* tetragonal LiYO₂ (I4₁/amd): DFT-r2SCAN magnetic moment per atom 0.00 μ_B/atom
* calcium ferrite-type MgAl2O4 (Pnma): DFT-r2SCAN ρ 3.95 g/cc, ΔE vs. competing phases 90 meV atom⁻¹, cohesive energy (E_coh) 6.06 eV/atom; vs expt.: MgAl2O4 (Fd-3m): cohesive energy = 6.101 eV per atom; MgAl2O4 (spinel, Fd-3m): density = 3.58 g/cm³
* monoclinic MgPH (C2): DFT-r2SCAN computed bandgap 2.51 eV
* Be4TeSe3 (P3m1), (10-10) surface: r²SCAN+rVV10 surface energy 0.55 J/m2
* monoclinic Ge₅As₄ (P2₁/m): DFT-HSE06 computed bandgap 1.92 eV
* Pt17Ge9 (Cm), neutral Pt vacancy, Pt-rich: DFT-r2SCAN formation energy 0.22 eV
* orthorhombic BiInO₃ (Pna2₁): DFT-r2SCAN formation enthalpy -1.54 eV/atom
* monoclinic Rb₂MgZn₂Sn₂S₈ (C2): DFT-r2SCAN elastic shear modulus 21 GPa, Young's modulus E 54 GPa